crystal, symmetry, system, theory, remark, E_surf [J m-2]
(010)-oriented YTaN2O surface, Pmc21, thickness t = 12.2 Å, AM05, doubtful: it includes the strain energy of another functional's geometry, 0.87